Calculated properties

| compound | space group | method | volume-normalized absorption cross section of a small nanosphere in water (400–700 nm) [μm²/μm³] | volume-normalized absorption cross section of a small nanosphere in water (700–1350 nm) [μm²/μm³] |
|---|---|---|---|---|
| ZrTi3Fe4 | P4/mmm | r2SCAN meta-GGA | 12 | 6.5 |
| La6Pd13Cd4 | Im-3m | r2SCAN meta-GGA | 17 | 5.4 |
| InSnSbSe | R3m | r2SCAN+rVV10 | 8.1 | 1.6 |
| BaSr2Mg2Ga2 | R-3m | r2SCAN meta-GGA | 23 | 5.4 |
| Pd6AuZn | P4/mmm | r2SCAN meta-GGA | 19 | 4.1 |
| SrRu2Si2 | Fddd | r2SCAN meta-GGA | 15 | 7.0 |
| La3In2Sn | P-3m1 | r2SCAN meta-GGA | 18 | 4.1 |
| La6AlSi2 | Immm | r2SCAN meta-GGA | 18 | 4.7 |